Calculated properties

PBEsol predicts that tetragonal barium titanate has a lattice constant of the cubic crystal in PBEsol of 3.97 Å, a lowest polar frequency in PBEsol of -186 cm⁻¹, negative if imaginary, a depth of the deepest polar well in PBEsol of 20 meV per formula unit, a polarisation at the well's bottom in PBEsol of 39.7 μC/cm² and a polar mode's effective charge in PBEsol of 10.15 e.
r2SCAN predicts that LiEuN (P42/mmc) has a largest atom-resolved magnetic moment of 6.57 μB, a J_s of 1.65 T, a magnitude of the spin polarisation of the Fermi-level density of states of 94 % and a magnetic energy difference ΔE = E_other − E_FM (lowest-energy other order) of 25 meV per magnetic atom.